Computed values

r2SCAN predicts that trigonal Al2LaC2 [P-3m1, no. 164] has a cell parameter a of 3.500 Å, a c-axis length of 6.602 Å, a calculated density of 5.143 g/cc and a mean NN distance of 2.225 Å.

PBEsol on HSE06 bands + spin-orbit coupling gives monoclinic B4N3P [Cm, no. 8] (under biaxial strain of -0.5% in the (001) plane) a one-third of the trace of the electron mobility tensor at 300 K of 506.3 cm²/(V s), a mean electron mobility in the plane of strain at 300 K of 519.6 cm²/(V s), a mobility of electrons along the normal to the strained plane at T = 300 K of 479.8 cm²/(V s), a direction-averaged hole drift mobility at 300 K of 401.7 cm²/(V s) and a 300 K average hole mobility in the plane of the applied strain of 479.5 cm²/(V s).

PBEsol predicts that trigonal AlGaNP [P3m1, no. 156] (remark: without LO-TO splitting) has a top zone-centre optical mode of 661 1/cm.

PET-OMAD-S (machine-learned potential) gives tetragonal In2CuAgS4 [I-4, no. 82] an atomic volume of 22.3 Å^3/atom.

PET-MAD-S 1.6 (machine-learned potential) gives tetragonal PtS (platinous sulfide) [P42/mmc, no. 131] (+1.5% shear, axes [110] and [001]) (remark: without LO-TO splitting) a top zone-centre optical mode of 477 1/cm.

LDA gives Ga2Al2N3P [Cm] a density of states N(E) averaged over approximately E_F ± 0.2 eV of 0.035 states/eV per atom.

HSE06 predicts that rhombohedral SrHfO3 (strontium hafnium oxide) [R-3, no. 148] has a ΔH_f of -3.39 eV/atom. In experiments on SrHfO3 (Pnma), the formation enthalpy is -426.26 kcal/mol, or -3.6969 eV/atom (298 K).

HSE06+D3(BJ) gives trigonal PtHfSe3Te [P3m1, no. 156] (remark: without LO-TO splitting) a top zone-centre optical mode of 230 1/cm.

r2SCAN predicts that orthorhombic Si2CGe [Fmm2, no. 42] (uniaxially strained by -2.4% along [001]) has an atomic volume of 16.2 Å^3/atom.

r2SCAN+SOC predicts that tetragonal AlPtRh2 [P4/mmm, no. 123] has a density of states N(E) averaged over approximately E_F ± 0.2 eV of 0.734 states/eV per atom and an average v_F of 4.363 10⁵ m/s.

SevenNet-l3i5 (machine-learned potential) gives tetragonal NaLaOTe [P4/nmm, no. 129] a G_H of 21.90 GPa, a modulus of elasticity (Hill average) of 57.00 GPa, a C11 of 88.74 GPa, a C12 of 45.14 GPa, a C13 of 27.85 GPa and a C33 of 63.38 GPa.

r2SCAN+rVV10 predicts that L12 TiPd3 [Pm-3m] (+1.5% biaxial strain in the (111) plane) has an average v_F of 2.241 10⁵ m/s, a ΔE vs. the undeformed cell of 7.779 meV atom⁻¹ and a mean biaxial stress (tension positive) of 5.659 GPa.

r2SCAN predicts that cubic HgBe3Te4 [P-43m, no. 215] (under biaxial strain of -1.5% in the (110) plane) has a lowest optical-branch frequency at the BZ center (negative for an imaginary mode) of 51.29 1/cm.

PET-OMat-S (machine-learned potential) gives rhombohedral InNi3Ag2 [R-3m, no. 166] a ΔH_f of 0.11 eV/atom.

MACE-MPA-0 (machine-learned potential) gives trigonal PbZr2Ba3O9 [P-3m1, no. 164] a ΔH_f of -2.87 eV/atom.

SevenNet-0 (machine-learned potential) predicts that hexagonal GaCaAsO [P63mc, no. 186] has a G_H of 25.16 GPa, a modulus of elasticity (Hill average) of 64.12 GPa, a C11 of 85.88 GPa, a C12 of 32.44 GPa, a C13 of 27.75 GPa and a C33 of 79.52 GPa.

PET-MAD-S 1.6 (machine-learned potential) gives tetragonal Cd4SSe2Te [P4mm, no. 99] an atomic volume of 23.9 Å^3/atom.

r2SCAN gives PdPtBr6 [R-3] a lowest optical-branch frequency at the BZ center (negative for an imaginary mode) of 58.46 1/cm.

r2SCAN gives tetragonal Ni2CoY3 [P4/mmm, no. 123] a calculated density of 6.349 g/cc, a mean NN distance of 2.918 Å, a cell parameter a of 3.398 Å, a c-axis length of 10.04 Å and an avg. NN distance at the Co site (8 neighbors) of 2.931 Å.

r2SCAN predicts that tetragonal MgCsRbBrCl3 [I4mm, no. 107] (under biaxial strain of +1% in the (001) plane) has a lowest optical-branch frequency at the BZ center (negative for an imaginary mode) of 48.17 1/cm.

r2SCAN+D4 predicts that triclinic Ca2Br7Cl [P1, no. 1] has a direction-averaged optical dielectric constant of 4.479 and a static refractive index n(0) averaged over directions of 2.116.

LDA gives cubic CoFeWSi [F-43m, no. 216] (remark: doubtful: it includes the strain energy of another functional's geometry) a ΔH_f of -0.17 eV/atom.

SevenNet-l3i5 (machine-learned potential) predicts that hexagonal Ni2La2GeAs [P-6m2, no. 187] has a C44 of 34.55 GPa, a ν (Hill average) of 0.366, a longitudinal sound speed in the polycrystalline material of 4.278 km s⁻¹, a polycrystalline transverse sound velocity of 1.968 km s⁻¹ and an elastic Debye temperature θ_D of 239.5 K.

MACE-MPA-0 (machine-learned potential) gives orthorhombic Al2PSb [Pmc21, no. 26] (uniaxially strained by +2.4% along [001]) an atomic volume of 25.1 Å^3/atom.